r2SCAN + transition-state theory predicts that vacant O site in amorphous In–Ga–Zn oxide (In:Ga:Zn = 1:1:4) (simulation cell of 156 atoms, sample ID 4) (remark: a learned potential made the glass; not checked against measurements; corrected for the glass's own relaxation) has a log10 of the defect diffusion coefficient in cm²/s for charge state +2 at 100 °C of -21.0, a log10 of the defect diffusion coefficient in cm²/s for charge state +2 at 200 °C of -16.9, a log10 of the defect diffusion coefficient in cm²/s for charge state +2 at 300 °C of -14.1 and a log10 of the defect diffusion coefficient in cm²/s for charge state +2 at 400 °C of -12.1.
HISS + transition-state theory with r2SCAN prefactors gives vacant O site in amorphous Ga–Zn oxide (Ga:Zn = 5:1) (simulation cell of 174 atoms, sample ID 5) (remark: a learned potential made the glass; not checked against measurements; corrected for the glass's own relaxation) a log10 of the defect diffusion coefficient in cm²/s for charge state +2 at 100 °C of -21.4, a log10 of the defect diffusion coefficient in cm²/s for charge state +2 at 200 °C of -17.3, a log10 of the defect diffusion coefficient in cm²/s for charge state +2 at 300 °C of -14.7 and a log10 of the defect diffusion coefficient in cm²/s for charge state +2 at 400 °C of -12.8.